r2SCAN+rVV10 gives Pbca HfO2 doped with 6.25% Y on the cation sublattice, with 1.56% charge-compensating plus 3.12% uncompensated vacancies on the O sublattice (stress-free, one quasi-random Hf30Y2O61 cell) (remark: not checked against measurements; an electronic state is unsure) an energy relative to the polar orthorhombic Pca2_1 phase of -5.5 meV per formula unit. PBE0-D3(BJ) gives the gas-phase reaction TaCl4(SH) → TaCl4 + SH (remark: not checked against measurements) a bond dissociation enthalpy, ΔH_298 of 278.0 kJ mol⁻¹ and an entropy of reaction at 298 K and 1 bar of 158 J/(mol K).